{"compound": "Mn2Co4SiGe", "space_group": "P4/mmm", "system": "+2% biaxial strain in the (001) plane", "method": "DFT-PBEsol", "magnetic moment [μB/atom]": 1.2}
{"compound": "Mg3TaSe4", "space_group": "Cmmm", "method": "MACE-MPA-0 (machine-learned potential)", "bulk modulus [GPa]": 71}
{"compound": "orthorhombic CoCu4Ti7", "space_group": "Cmm2", "method": "MACE-MPA-0 (machine-learned potential)", "lowest optical phonon at the zone centre (negative if imaginary) [cm⁻¹]": 23.87}
{"compound": "rhombohedral Hg3CdSe2Te2", "space_group": "R3m", "method": "PET-OMat-S (machine-learned potential)", "remark": "without LO-TO splitting", "highest zone-center phonon [cm-1]": 156}